Calculated properties

ZnSnBi2 (space group I-42d, No. 122)
functional: r²SCAN+rVV10
stiffness matrix element C11: 57.8 GPa
stiffness matrix element C12: 34.7 GPa
stiffness matrix element C13: 33.7 GPa
stiffness matrix element C33: 60.2 GPa
stiffness matrix element C44: 25.9 GPa
stiffness matrix element C66: 26.2 GPa

Cu2MnAlSe4 (space group I-4)
functional: DFT-r2SCAN
Bader partial charge averaged over Cu sites: 0.48 e
Bader partial charge averaged over Mn sites: 1.12 e
Bader partial charge averaged over Al sites: 2.20 e
Bader partial charge averaged over Se sites: -1.07 e

Sr6Ca2CoFe7O24 (space group Cmm2, No. 35)
functional: r²SCAN+U
DOS at the Fermi level: 0.10 per eV per atom

Sr2CuO2IBr (space group I4mm, No. 107)
functional: r²SCAN+U+rVV10
absolute local spin moment on Cu including SOC: 0.58 μB